First-principles data

BaCdS2 (Pnma, #62); G0W0@r²SCAN (with r²SCAN's spin-orbit coupling added); lowest direct bandgap relative to the fundamental bandgap (one-shot GW with spin-orbit interaction): 0.00 eV
orthorhombic Li3VF6; r²SCAN+U; bulk modulus B_0: 61 GPa
Zn2HfO4 (P4322, #95); r2SCAN; cell volume per atom: 11.7 A^3/atom
ZrTaN3 (Ibca, #73), double counting: following, bands: pbesol, kelvin: 600; PBEsol+DMFT at 600 K, paramagnetic; DMFT gap in the paramagnetic phase: 1.8 eV; long-lived local magnetic moment (DMFT): 0.07 μ_B; instantaneous local moment (DFT+DMFT): 1.428 μ_B